First-principles data

| crystal | case | functional | remark | quadrupole coupling C_Q of ⁷¹Ga [MHz] | field-gradient asymmetry η |
|---|---|---|---|---|---|
| a-InGaZnO4 cooled at a rate of 3 × 10¹² K/s | Ga atom (neighbours O at 1.89, 1.90, 2.00 and 2.13 Å; H at 1.64 Å; nearest metal Zn at 2.87 Å; 1.64 Å from the defect) at interstitial H (charge -1; as H on metal; nearest metals Ga at 1.6 Å, Zn at 1.8 Å, Zn at 2.5 Å, Ga at 2.6 Å and Zn at 2.7 Å) | r2SCAN meta-GGA | such values missed their lab check; a learned potential made the glass; usually not the lowest form at this charge | -9.3 | 0.50 |